DFT results

Calculations on interstitial Ge in YGe64 (P-43m) with r²SCAN (remark: with the framework broken) yield a single-atom germanium binding energy in the host of -1.56 eV.
Calculations on BiZr2NbO8 (P-1) with G0W0 with spin-orbit coupling yield a calculated energy gap of 4.24 eV.
Calculations on the H interstitial (H(i)) in magnesium mercury telluride (MgHg2Te3) (Cc, monoclinic) with r2SCAN+rVV10 yield a single-atom hydrogen binding energy in the host of -1.66 eV, a relaxation volume of one H interstitial of 21.6 Å³ and a change in total magnetization of the cell upon insertion of one H atom of 0.00 Bohr magnetons.
Calculations on CaGd4O7 (P-1) with r²SCAN (remark: the magnetic order is undecided) yield a magnetization M of 0.29 Bohr magnetons per atom.
With r2SCAN, against HSE06's band edges, we obtain for the Li interstitial (Li(i)) in barium titanium oxide (Ba4Ti3O10) (Fmm2, orthorhombic) (remark: with a trapped carrier that spread in a larger cell) a defect donor level below the conduction band edge of 0.40 eV and a deepest defect level measured from the nearest band edge of 0.40 eV.
Calculations on scandium thallium nitride (Sc3TlN) (Pm-3m, cubic) with r2SCAN+rVV10 yield a bulk modulus K of 118 GPa.
With r2SCAN+rVV10, we obtain for a (30-1) slab of As2O3 (arsenious oxide) (P21, monoclinic) (remark: perhaps lowered by a distortion) an E_surf of 0.67 J m-2.
Calculations on scandium palladium silicide (ScPd6Si4) (P-6m2, hexagonal) with r²SCAN yield a calculated density of 8.04 g/cc, a ΔE vs. competing phases of 1 meV/atom, a cohesive energy Ec of 5.06 eV/atom and an electronic DOS g(EF) of 0.36 per eV per atom.
With r²SCAN, we obtain for La4Sc4BO10 (C2/m, monoclinic) a magnetization M of 0.00 Bohr magnetons per atom.
Calculations on Hf2PSe2 (R-3m) with r²SCAN yield a formation enthalpy of -1.49 eV/atom.
With r2SCAN+rVV10, we obtain for ordered K0.5Na1.5Ga2Te3 (C2/m, monoclinic) a calculated density of 4.47 g/cc, a ΔE vs. competing phases of -2 meV/atom and a cohesive energy Ec of 3.02 eV/atom.
Calculations on Y2AsS (R-3m, rhombohedral) with r2SCAN+rVV10 yield a calculated energy gap of 0.00 eV.